Simulation summary

We ran vdW-DF-cx on a neutral Cd-on-Te antisite (site 2 of 7) in Cd6HgTe7 (R3m) (42-atom cell) and found that its M_tot per cell is 0.000 μ_B and its maximum atom-resolved spin moment is 0.000 μ_B.
We ran PBEsol on a neutral H interstitial in Sc7Hf2 (P-31m) (27-atom cell, Sc-rich) and found that its ΔE_f is -0.93 eV.
We ran HISS on a (101)-oriented Mn₃B₂ surface (P4/mbm) (slab thickness = 5.1 Å) (remark: doubtful: it includes the strain energy of another functional's geometry) and found that its E_surf is 2.09 J/m².
We ran PBEsol+DMFT on Ru₃RhCo₅ (Fmm2) and found that its calculated band gap E_g is 0.00 eV.
We ran TASK on Zr substituting for Ta in AgTaO3 (R-3c) (1 in 8) (remark: doubtful: the moment doesn't fit the electron count, so bands are partly filled on this k-mesh) and found that its M_tot per cell is 0.563 μ_B and its maximum atom-resolved spin moment is 0.042 μ_B.
We ran r2SCAN on a (110)-oriented eta-Mn₃N₂ surface (slab thickness = 5.9 Å) (remark: not the ground state) and found that its average nearest-neighbour interatomic distance is 1.988 Å, its separation of the film's two opposite outermost atomic planes is 4.244 Å and its shortest interatomic contact is 1.931 Å.
We ran SevenNet-l3i5 (machine-learned potential) on La₄Ga₂Al (R-3m) and found that its elastic stiffness c44 is 11.28 GPa, its Poisson's ratio (Hill) is 0.369, its longitudinal acoustic velocity (polycrystalline average) is 2.994 km/s, its polycrystalline shear wave velocity is 1.362 km/s and its elastic Debye temperature θ_D is 146.3 K.
When a (10-11)-oriented MgFe₆Ge₄ surface (R-3m) (slab thickness = 12.6 Å) is calculated with PBEsol, the electron work function is 3.70 eV.
When Mn₅Co₂ (C2/c) is calculated with r2SCAN, the E_f is 0.40 eV atom⁻¹.
When In substituting for Si in Ti4AuSiN2 (P-6m2) (1 in 4) is calculated with LDA, the DOS within ~0.4 eV of E_F is 0.505 states/eV per atom.
We ran HSE06 on a (001)-oriented Ta₄In surface (I4/m) (slab thickness = 3.5 Å) and found that its calculated band gap E_g is 0.00 eV.
We ran PBEsol on Sc₂CoSiGe (C2/m) and found that its incompressibility is 124 GPa.
We ran r²SCAN+D3(BJ)-ATM on neutral V_K in KTaN₂ (I-42d) (32-site supercell) (remark: doubtful: the moment doesn't fit the electron count, so bands are partly filled on this k-mesh) and found that its M_tot per cell is 0.852 μ_B and its maximum atom-resolved spin moment is 0.059 μ_B.
When Si_C in Hf₆C (P-31m) (1 out of 4) is calculated with r2SCAN, the DOS within ~0.4 eV of E_F is 0.755 states/eV per atom.
When a (010)-oriented Cu₂NiO₃ surface (Pmmn) (slab thickness = 14.0 Å) is calculated with MACE-MPA-0 (machine-learned potential) (remark: not the ground state), the E_surf is 1.12 J/m².
We ran r²SCAN+SOC on La2Ir4CuGa3 (P-4m2) and found that its DOS within ~0.4 eV of E_F is 0.447 states/eV per atom.